Computed values

According to r²SCAN, Sn-substituted InAlP<sub>2</sub> (P-4m2, 3.12% of Al atoms replaced, dopant density 3.4×10²⁰ cm⁻³) (ordered alloy, periodic array of neutral dopants, at the undoped r2SCAN lattice, site symmetry -42m) (remark: not checked against measurements) has a mean nearest-neighbor distance of Sn of 2.601 Å, a displacement of Sn from the lattice site of 0.00 Å, a magnetic moment per dopant of 0.82 μB and a mean nearest-neighbor distance of the replaced atom in the undoped host of 2.389 Å.